Simulation summary

r²SCAN predicts that Ba2ZnGa3 (Cm) has a mean Bader charge (Ba) of 1.13 e, a mean Bader charge (Zn) of -0.40 e and a mean Bader charge (Ga) of -0.62 e.
r²SCAN predicts that FeRh6Pt (P4/mmm) has a nearest neighbours (Rh–Rh) of 2.65 Å, a nearest neighbours (Fe–Rh) of 2.67 Å and a nearest neighbours (Rh–Pt) of 2.69 Å.
r²SCAN+rVV10 predicts that W3MoTe2Se2S4 (P3m1) has a calculated band gap of 0.00 eV.
r²SCAN predicts that Ag5Br5F2 (C2/m) has a nearest neighbours (Ag–F) of 2.33 Å and a nearest neighbours (Ag–Br) of 2.63 Å.